{"formula": "RbUCl4", "sg": "C2/c", "xc": "r2SCAN+U shifted to the HSE06 gap", "refractive index at 589 nm": 1.47}
{"formula": "Fm-3m PbF2(110) on Fd-3m Co3O4(110)", "xc": "r2SCAN+rVV10 with HSE06 band edges", "remark": "this method missed its lab check", "conduction band lineup (PbF₂ measured from Co₃O₄) [eV]": 0.70}
{"formula": "Ni₄Rh₅", "sg": "No. 139", "xc": "r2SCAN with spin–orbit coupling", "magnetocrystalline anisotropy K [MJ/m³]": -1.17, "magneto-crystalline anisotropy energy E_MCA [meV per magnetic atom]": -0.092}
{"formula": "Pt2InSi2", "sg": "C2/m", "xc": "r²SCAN", "principal EFG component V_zz at the Pt site [×10²¹ V/m²]": 13.9, "EFG asymmetry (Pt)": 0.76}
{"formula": "Rb₃Ag₂CuCl₈", "sg": "No. 12", "xc": "r2SCAN+U+rVV10", "Cu–Cl nearest-neighbor distance [Å]": 2.23, "Ag–Cl nearest-neighbor distance [Å]": 2.35, "Rb–Cl nearest-neighbor distance [Å]": 3.13}
{"formula": "AsTeSe₂", "sg": "No. 1", "xc": "HSE06 with spin–orbit coupling", "relaxation-time-normalized electrical conductivity of the undoped crystal at 600 K [×10¹⁸ per Ω m s]": 1.2e-05}
{"formula": "HfFe₃Zn₉", "sg": "No. 12", "xc": "r2SCAN with spin–orbit coupling", "Hf orbital moment for magnetization along [1 0 0.38] [μ_B]": 0.002, "μ_orb of Hf (spins ∥ b) [μ_B]": 0.021}
{"formula": "Pnma PtSi(100) on I4mm Pb2ZrTiO6(110) [perovskite (100)]", "xc": "r2SCAN+rVV10 with HSE06 band edges", "remark": "this method failed a lab check: a barrier's change between two metals on one substrate", "n-type barrier height [eV]": 0.39, "p-type barrier height [eV]": 2.72}
{"formula": "Zr0.75Ru0.25O2", "sg": "P21/c", "case": "random alloy", "xc": "r²SCAN", "net spin magnetic moment per atom [μB per atom]": 0.00, "deviation from Vegard's law, (V − V_Vegard)/V_Vegard [%]": 1.8}
{"formula": "Sn3TeSe8", "sg": "R-3m", "case": "interstitial Te, in the growth that favours it most", "xc": "r2SCAN+rVV10 with HSE06 band edges", "remark": "further charges may be stable", "energy of defect formation with the Fermi level at the gap centre [eV]": 0.79}
{"formula": "K₂CrS₃", "sg": "No. 15", "xc": "r2SCAN with spin–orbit coupling", "Cr orbital moment for magnetization along [0.65 0 1] [μ_B]": -0.018}
{"formula": "Ta₂NiSe₇", "sg": "No. 12", "xc": "r2SCAN with spin–orbit coupling", "remark": "The undoped crystal's own electrons and holes change the coefficient by 10 μV/K or more up to 10²⁰ per cm³ at 300 K, up to 10²¹ at 600 K and up to 10²¹ at 900 K, and the second set's often at heavier doping and lower temperature too. Those values, of which some even have their sign reversed, hang on the overlap, and on giving electrons and holes the same relaxation time. r2SCAN can close a real gap. HSE06 gives these bands no gap", "Seebeck coefficient S (undoped, DOS scattering, 300 K) [uV/K]": -15}
{"formula": "Ca2Zr7O16", "sg": "R-3", "case": "neutral Zr vacancy, site 18f at 0.0 0.37 0.89, Zr-rich", "xc": "r²SCAN", "formation energy E_f [eV]": 14.4}
{"formula": "AlSiP", "sg": "No. 160", "xc": "r2SCAN with spin–orbit coupling", "Seebeck coefficient S (undoped, DOS scattering, 600 K) [uV/K]": 105, "Seebeck coefficient S (undoped, DOS scattering, 900 K) [uV/K]": 23}
{"formula": "Li₂AgNpSe₄", "sg": "No. 10", "xc": "r²SCAN", "Ag–Se nearest-neighbor distance [Å]": 2.71, "Li–Se nearest-neighbor distance [Å]": 2.71, "Np–Se nearest-neighbor distance [Å]": 2.75}
{"formula": "BaLa₂Sb₂", "sg": "No. 127", "xc": "r2SCAN+rVV10", "abs(C_Q) for La [MHz]": 49.3, "highest pure quadrupole resonance frequency of lanthanum [MHz]": 9.83, "EFG asymmetry (Sb)": 0.27}
{"formula": "Sm9Sb5O5", "sg": "P4/n", "xc": "r²SCAN", "E_hull [meV/atom]": 0.0, "formation energy E_f calculated with spin–orbit coupling (SOC) [eV atom⁻¹]": -2.413}
{"formula": "HoAu₂Si₂", "sg": "No. 139", "case": "gold-197 Mössbauer spectra", "xc": "r²SCAN", "quadrupole splitting ΔE_Q of Au [mm/s]": -1.29, "principal EFG component V_zz at the Au site [×10²¹ V/m²]": -12.1, "EFG asymmetry (Au)": 0.00}
{"formula": "Sr₂ZrO₄", "sg": "No. 55", "case": "Nb-for-Zr substitution, at the defect's most favorable μ limit", "xc": "r2SCAN with HSE06 band edges", "energy of defect formation with the Fermi level at the gap centre [eV]": -0.99}
{"formula": "SrAl₂S₄", "sg": "No. 70", "case": "holes", "xc": "r2SCAN with spin–orbit coupling", "maximum PF/τ at 900 K [×10¹⁰ W/(m K² s)]": 19}
{"formula": "Fe₃Al₂Si", "sg": "No. 194", "xc": "r2SCAN with spin–orbit coupling", "magnetocrystalline anisotropy K [MJ/m³]": 0.85, "magneto-crystalline anisotropy energy E_MCA [meV per magnetic atom]": 0.13}
{"formula": "Ca₅P₃", "sg": "No. 140", "xc": "r2SCAN+rVV10", "Ca–P nearest-neighbor distance [Å]": 2.76}
{"formula": "cubic PbS(100) on top of cubic AlAs(110)", "xc": "r2SCAN+rVV10 with HSE06 band edges", "remark": "this method missed its lab check", "valence band lineup (PbS measured from AlAs) [eV]": -0.06, "conduction band lineup (PbS measured from AlAs) [eV]": -1.74}
{"formula": "Li₃AuS₂", "sg": "No. 72", "case": "gold-197 Mössbauer spectra", "xc": "r²SCAN", "quadrupole splitting ΔE_Q of Au [mm/s]": -5.44, "principal EFG component V_zz at the Au site [×10²¹ V/m²]": -50.1, "EFG asymmetry (Au)": 0.38}